First-principles data

crystal	space group	system	functional	result
Cu3PSe4	Pmn21	interstitial P	the study of a defect (r²SCAN, against HSE06's band edges)	defect's formation energy in mid-gap, under the growth that favours it 1.55 eV; interstitial's formation energy in mid-gap, from its element 1.44 eV
Ti₃W₂O₁₂	No. 60	Cdᵢ defect	the study of a defect (r²SCAN, against HSE06's band edges, with one trapped carrier's self-interaction removed)	defect's formation energy in mid-gap, under the growth that favours it -1.61 eV; interstitial's formation energy in mid-gap, from its element -2.53 eV
Cu₂HgSnSe₂S₂	No. 5	Niᵢ defect	the study of a defect (r²SCAN, against HSE06's band edges)	defect's formation energy in mid-gap, under the growth that favours it 1.09 eV; interstitial's formation energy in mid-gap, from its element 0.82 eV
MgMo₂O₇ (magnesium dimolybdate)	No. 14	Scᵢ defect	the study of a defect (r²SCAN, against HSE06's band edges)	defect's formation energy in mid-gap, under the growth that favours it 3.38 eV; interstitial's formation energy in mid-gap, from its element -5.05 eV
clinoenstatite (magnesium metasilicate)	-	Alᵢ defect	the study of a defect (r²SCAN, against HSE06's band edges)	defect's formation energy in mid-gap, under the growth that favours it 2.58 eV; interstitial's formation energy in mid-gap, from its element 1.15 eV
ordered CdTe₀.₈₇₅Se₀.₁₂₅	No. 216	Brᵢ defect	the study of a defect (r²SCAN+rVV10, against HSE06's band edges)	defect's formation energy in mid-gap, under the growth that favours it 2.07 eV; interstitial's formation energy in mid-gap, from its element 0.99 eV
orthorhombic lead zirconate	-	Cr_Zr defect	the study of a defect (r²SCAN, against HSE06's band edges)	defect's formation energy in mid-gap, under the growth that favours it 0.21 eV
CsYS2	R-3m	P on S's site	the study of a defect (r²SCAN+rVV10, against HSE06's band edges)	defect's formation energy in mid-gap, under the growth that favours it 1.47 eV; peak energy of the acceptor's emission 1.17 eV; defect's classical barrier to capture 0.68 eV
La2W2O9	P-1	interstitial Al	the study of a defect (r²SCAN, against HSE06's band edges, with one trapped carrier's self-interaction removed)	defect's formation energy in mid-gap, under the growth that favours it -2.03 eV; interstitial's formation energy in mid-gap, from its element -5.35 eV
AgZn₃GaS₅	No. 1	Ag_Zn defect	the study of a defect (r²SCAN, against HSE06's band edges, with one trapped carrier's self-interaction removed)	defect's formation energy in mid-gap, under the growth that favours it 0.00 eV
Cu₂SiTe₂Se	No. 36	Sᵢ defect	the study of a defect (r²SCAN, against HSE06's band edges)	defect's formation energy in mid-gap, under the growth that favours it 2.14 eV; interstitial's formation energy in mid-gap, from its element 1.15 eV
Cd₂Ge₂AsP₃	No. 5	Niᵢ defect	the study of a defect (r²SCAN, against HSE06's band edges)	defect's formation energy in mid-gap, under the growth that favours it 1.71 eV; interstitial's formation energy in mid-gap, from its element 0.97 eV